Simulation summary

Si4O5N2 in the amorphous state, reaction Si-O + HBr → Si-Br + H-O of one molecule with one Si-O bond, single typical site: bond length 1.66 Å, Si under attack with 3 O and 1 N neighbors, departing O with 2 Si neighbors and a bond angle of 93°
functional: transition-state theory on r²SCAN+rVV10
remark: not checked against measurements; a learned potential made the glass; may be several orders of magnitude too high; the attacked bond doesn't fully break; no tunnelling or back reaction
log10 of the rate constant in s⁻¹ from the pre-reaction complex at 25 °C: 0.8
lg r at 25 °C (reaction frequency r per bond in s⁻¹, gas uptake equilibrated at 1 bar): -31.2

clean rutile SnO2(110), band of the antisymmetric Sn-O stretch of O bonded to Mo and three Sn (the higher in wavenumber of 2 such; one mode per cell) at the reacting site after the step MoO2Cl2 → MoO2Cl* + Cl*, lateral cell size 1.3 nm²
functional: PBEsol
remark: such values missed their lab check in r2SCAN+rVV10; the product may have lower forms; less sure, as it couples to atoms that were held
harmonic vibrational frequency: 614 cm⁻¹

an extra B atom in amorphous Ti35Si22N43, mean over cells
functional: r²SCAN on a learned potential's geometries
remark: a learned potential made the glass; too high, as those sites weren't relaxed in DFT
median excess energy of the other sites over the most stable one: 2.20 eV

Be atom occupying an Ta site in amorphous Ta75Si25, unweighted average over sites
functional: r²SCAN
remark: not checked against measurements; a learned potential made the glass
substitutional formation energy referenced to bulk Be and bulk Ta: 0.47 eV

polar o-Hf0.25Zr0.75O2 with 6.25% of the cations replaced by Gd and 1.56% of the O sites left vacant as compensation, mechanically free, single Zr23Hf7Gd2O63 SQS, monodomain, long axis as 1, polarization as 3, sign of P taken from the fluorite reference
functional: r²SCAN
remark: not checked against measurements
piezoelectric strain coefficient d33: -1.9 pm/V
piezoelectric strain coefficient d31: -3.0 pm/V
piezoelectric strain coefficient d32: -2.9 pm/V
piezoelectric strain coefficient d15: -3.5 pm/V
piezoelectric strain coefficient d24: 8.0 pm/V
thin-film piezoelectric coefficient d33,f along c, substrate-clamped: -3.77 pm/V

ZnTe [F-43m], interstitial Li atom
functional: r²SCAN+rVV10
Bader charge of the Li atom in charge state +1: 0.89 e

4H-SiC, Al-for-Si substitution next to a Mg-for-Si substitution, 4H polytype, charge 0, spin 3/2, on the hexagonal site of Si and the quasi-cubic site of Si, about Cs symmetry, nucleus: C with 3 Si at 1.86 Å and 1 Mg at 2.13 Å, 3.42 Å from the atom with the most spin, mean of 2 alike
functional: PBEsol on HSE06 geometries
A_iso(¹³C): 7.44 MHz
anisotropic ¹³C HFC A_aniso (A∥ = A_iso + 2A_aniso): 9.60 MHz
net unpaired spin inside the atomic Voronoi polyhedron: 0.329 electrons

Al(N(CH3)2)3 adsorbed on Al/Cu-terminated η2-CuAl(001) (axes b < c < a)
functional: r²SCAN+rVV10//rev-vdW-DF2
remark: the same calculation in rev-vdW-DF2 missed its lab check
adsorption energy (negative values indicate binding): -3.28 eV
formation energy ΔE_f with respect to solid aluminum and gaseous CH4, NH3 and H2: 2.44 eV

Al2SbAs [P-4m2], Si-for-Al substitution, ordered alloy
functional: r²SCAN+rVV10
Bader charge of the Si atom in charge state +1: 0.64 e

the reaction IrCl(CO)3* → IrCl(CO)2* + CO* on Ir(111) precovered with 15.5 Zn per nm², 1.03 nm² cell
functional: optB88-vdW//rev-vdW-DF2
remark: the same calculation in rev-vdW-DF2 missed its lab check on clean surfaces' barriers; it may split as it lands; the barrier may be too high, as the path starts above the reactants' lowest state; the path may rise further; only an estimate, as no saddle converged; further bonds break past the saddle
barrier height from the adsorbed reactant to the transition state: 1.31 eV

interstitial B in amorphous Ni60Nb40, seeded in the largest open-volume sites and relaxed, site-averaged
functional: r²SCAN
remark: this method missed its lab check; a learned potential made the glass; single hops understate the barrier to diffusion
single-hop diffusion barrier, easiest hop: 1.03 eV

monoclinic (P21/c) ZrO2 with Ge on 3.12% of the cation sites and Sn on 3.12% of the cation sites, stress-free, one quasi-random Zr30GeSnO64 cell
functional: LDA
remark: not checked against measurements
E − E_Pca2_1: -34.1 meV per formula unit

reaction Ni(CH2CHCH2)(Cp)* → Ni(Cp)* + CH2CHCH2* on Al/Ni-terminated NiAl(110) precovered with 12.8 Al per nm², simulation cell of 0.94 nm² in the surface plane
functional: harmonic transition-state theory on RPBE//rev-vdW-DF2
remark: the surface itself rearranges; the barrier may be far too high, as the path may not begin at the reactant's lowest pose; may be too fast, as any rise to the separated fragments isn't counted
log10 of the forward rate constant in s⁻¹ at 200 °C: -0.6
log10 of the forward rate constant in s⁻¹ at 300 °C: 1.8
log10 of the forward rate constant in s⁻¹ at 400 °C: 3.6

TiN(111) capped by a complete NH layer occupying the next N layer's sites, reaction N-H* + AlMe2(OiPr) → N-AlMe(OiPr)* + CH4 (first ligand exchange), 0.93 nm² slab cell
functional: r²SCAN+rVV10
change in activation energy on including ZPE, with the adsorbed state as the initial state: -0.08 eV
ZPE contribution to the saddle-point energy relative to the separated reactants: -0.05 eV
ZPE correction to the adsorption energy of the unreacted adsorbed state: 0.02 eV
zero-point energy correction to the reaction energy from the separated reactants to the separated products: 0.02 eV

MoSi2 [I4/mmm], La diffusion by exchange with a vacancy, substitutional on the Si site, paired with a Si vacancy, chemical potentials limited by the elemental phases or spontaneous vacancy formation, competing compounds neglected
functional: optB86b-vdW on r²SCAN geometries
remark: the same calculation in r2SCAN missed its lab check; may not be converged with the cell's size; diffusion in real samples may be far faster
E_a for diffusion, equilibrium c_v, Mo-rich: 1.14 eV
E_a for diffusion, equilibrium c_v, Si-rich: 1.82 eV

reaction Rh(hfac)(CO)2(g) + 1/2 N2H4(g) → Rh(s) + 2 CF3CHO(g) + HCN(g) + 2 CO(g), hfac: hexafluoroacetylacetonate
functional: rev-vdW-DF2
remark: this method missed its lab check, putting depositions too far uphill
reaction energy from total electronic energies: 3.27 eV
Δ_rG at 200 °C, p_i = 1 bar for every gas: 0.13 eV
Δ_rG at 300 °C, p_i = 1 bar for every gas: -0.46 eV
Δ_rG at 400 °C, p_i = 1 bar for every gas: -1.03 eV

Pb2ZrTiO6 [R3m], interstitial Ag
functional: DD-RSH-CAM
remark: a lower state may be missing; this method missed its lab check on levels
full width at half maximum of the emission band at 300 K for electron capture at charge +2: 0.68 eV

LiF [Fm-3m], tensile axis ∥ [111], all other σ_ij = 0
functional: r²SCAN
elastic strain energy per atom under a tensile strain of 1%: 0.3 meV per atom
elastic strain energy per atom under a tensile strain of 2.5%: 2.3 meV per atom
elastic strain energy per atom under a tensile strain of 5%: 9.2 meV per atom
elastic strain energy per atom under a tensile strain of 7.5%: 20.6 meV per atom
elastic strain energy per atom under a tensile strain of 10%: 36.4 meV per atom
elastic strain energy per atom under a tensile strain of 12.5%: 55.8 meV per atom

a-In-Ga-O (cation ratio In:Ga = 1:5), O atom (bonded to 4 Ga; 3.86 Å from the defect) at interstitial H (charge -1; as a hydroxyl; nearest metals Ga at 2.2 Å, In at 2.6 Å, Ga at 2.8 Å, Ga at 2.8 Å and Ga at 3.1 Å)
functional: r²SCAN
remark: not checked against measurements; a learned potential made the glass; metals trap two of the electrons, and in HSE06 such forms are almost never as stable as charge +1; includes a lasting rearrangement of the glass; without the cell's charged background, about 0.2 eV higher per unit of positive charge; with the core hole its sign may differ
initial-state ΔBE(O 1s) vs. the O mean in the defect-free film: -0.06 eV
initial-state O 1s core-level shift (CLS) from the same atom's binding energy in the pristine structure: -0.03 eV

amino-functionalized (001) facet of monoclinic-phase HfO2, carrying 3.8 NH2 bridges and 3.8 OH bridges per nm², surface Hf atom (bonded to 5 O and N, and to F of the adsorbate; 1.2 Å below the adsorbate-free surface's top heavy atom; one of 2 alike) beside reacted MoF6 (split into F5Mo (on O) and F (on Hf)), surface coverage 0.95 nm⁻²
functional: PBEsol ΔSCF on r²SCAN+rVV10 geometries
remark: its lab check passed, but had no case like this; the surface is metastable, as it has a lower form; other products may be lower; less sure for a transition metal in a compound
Hf 4f7/2 BE shift from the substrate signal: -0.14 eV

TiI4 adsorbed on the N(CH3)2-precovered, Si-terminated C54-TiSi2(111) surface (3.7 N(CH3)2/nm²), simulation cell of 1.36 nm² in the surface plane
functional: optB88-vdW//rev-vdW-DF2
remark: the same calculation in rev-vdW-DF2 missed its lab check on clean surfaces; an adsorbed state may be short-lived; it binds differently on the clean surface
change in adsorption energy relative to the clean surface (positive = weaker binding): 0.42 eV

clean AlN(10-10), surface Al atom (bonded to 3 N, and to N of the adsorbate; 0.1 Å above the adsorbate-free surface's top heavy atom; one of 3 alike) beside reacted Hf(NEtMe)4 (split into C9H24HfN3 (on Al and N) and C3H8N (on Al)), surface coverage 0.59 nm⁻²
functional: PBEsol ΔSCF on r²SCAN+rVV10 geometries
remark: its lab check passed, but had no case like this; other products may be lower
Al 2p3/2 BE shift from the substrate signal: 0.39 eV

baddeleyite (ZrO2), Mg-for-Zr substitution next to a Nb-for-Zr substitution, global-minimum configuration found for each charge state
functional: DD-r²SCAN
remark: not checked against measurements
relaxation volume for q = -1, E_F at the VBM: -3.2 Å³
ΔV_rel (q = -1, E_F = E_C): -3.5 Å³
biaxial strain coefficient of the formation energy ((001) plane, tensile strain positive) in charge state -1, Fermi energy at the valence-band maximum: 78 meV/%
strain derivative of the defect formation energy under uniaxial tension along [100], charge state -1, Fermi level at the VBM: -18 meV/%

hexagonal GeO2, Ag-for-Ge substitution
functional: DD-RSH-CAM
remark: the carriers may be the host's own; a charge may not be stable
highest stable charge state: 4 e